{"formula": "Pd", "sg": "R-3m", "xc": "PBEsol", "softest optical mode frequency at q = 0 (negative if unstable) [cm⁻¹]": 67.68}
{"formula": "HfZrMoN2", "sg": "R3m", "xc": "LDA", "ΔEf [eV per atom]": -1.49}
{"formula": "MoCdSrBaO6", "sg": "F-43m", "xc": "vdW-DF-C09", "me* [mₑ]": 1.95}
{"formula": "In2ScYN4", "sg": "Pmm2", "case": "uniaxial strain ε = -3% along [001]", "xc": "PBEsol", "ΔE vs. the undeformed cell [meV atom⁻¹]": 10.69, "σ_uniaxial (tensile > 0) [GPa]": -9.188}
{"formula": "BiAuNaCs", "sg": "Ama2", "xc": "PET-OMAD-S (machine-learned potential)", "shear modulus (VRH average) [GPa]": 8.29, "Hill-averaged Young's modulus [GPa]": 21.26, "Voigt-Reuss-Hill Poisson ratio ν_VRH": 0.282, "longitudinal sound velocity vl (polycrystalline) [km/s]": 2.081, "speed of sound (shear waves, polycrystal) [km/s]": 1.147, "Debye temperature derived from elastic moduli [K]": 114.2}
{"formula": "InGa2Al3As4Sb2", "sg": "Cm", "case": "+1.5% uniaxial strain along [100]", "xc": "PET-OMAD-S (machine-learned potential)", "softest optical mode frequency at q = 0 (negative if unstable) [cm⁻¹]": 36.10}
{"formula": "VMoS2Se2", "sg": "P3m1", "xc": "rVV10", "net magnetization [μB per atom]": 0.15}
{"formula": "MnMo2W", "sg": "F-43m", "xc": "r2SCAN", "softest optical mode frequency at q = 0 (negative if unstable) [cm⁻¹]": 129.3}